DFT-r2SCAN predicts that Cu₂PdSi (space group Pmmn) (without spin polarization) has a ΔEf of -0.25 eV/atom. DFT-r2SCAN gives LaTa₂NbN₆ (space group Cm) an atomic volume of 13.3 Å3/atom. DFT-r2SCAN predicts that Na₂CN₂ (space group C2/m) has a shear modulus of 24 GPa and an E of 62 GPa. DFT-r2SCAN gives BaSrIn₂Se₅ (space group Pbca) a ΔEf of -1.49 eV/atom. DFT-r2SCAN predicts that SrCoMnN₂ (space group R3) (remark: the magnetic order is undecided) has a largest atomic magnetic moment of 2.64 Bohr magnetons, a μ_0M_s of 0.22 T, a magnitude of the spin polarization at the Fermi level of 100 % and an energy of the lowest non-ferromagnetic order relative to the ferromagnetic state of -137 meV per magnetic atom. DFT-r2SCAN gives the (001) surface of LaTiBi (space group P4/nmm) a work function Φ of 2.52 eV. DFT-r2SCAN predicts that NiPd5B (space group Cm) (remark: the magnetic order is undecided) has a largest atomic magnetic moment of 0.82 Bohr magnetons, a μ_0M_s of 0.00 T, a magnitude of the spin polarization at the Fermi level of 0.00 % and an energy of the lowest non-ferromagnetic order relative to the ferromagnetic state of -2 meV per magnetic atom. r²SCAN+rVV10 gives RuSi2O7 (space group P21/m) a calculated E_gap of 0.00 eV. DFT-r2SCAN gives Mn2FeCo (space group F-43m) (remark: the magnetic order is undecided) a total magnetic moment per atom of 1.08 Bohr magnetons per atom. DFT-r2SCAN gives LaYIrO₅ (space group C2/m) a largest atomic magnetic moment of 1.01 Bohr magnetons, a μ_0M_s of 0.00 T and an energy of the lowest non-ferromagnetic order relative to the ferromagnetic state of -27 meV per magnetic atom. r²SCAN+rVV10 gives GeW₂S₆ (space group P6̄m2) an atomic volume of 19.2 Å3/atom. r²SCAN+rVV10 predicts that 2H-NbTe₂ has a bulk modulus K of 33 GPa. r²SCAN+U gives La₅Ni₃Fe₃O₁₈ (space group Cm) a total magnetic moment per atom of 0.52 Bohr magnetons per atom. DFT-r2SCAN gives AgTiVO5 (space group I4/mmm) a ΔEf of -2.22 eV/atom. DFT-r2SCAN gives Fe6Zn (space group R-3m) (remark: the magnetic order is undecided) a total magnetic moment per atom of 2.39 Bohr magnetons per atom. DFT-r2SCAN predicts that Ir2OsO6 (space group Pnnm) has a bulk modulus K of 301 GPa.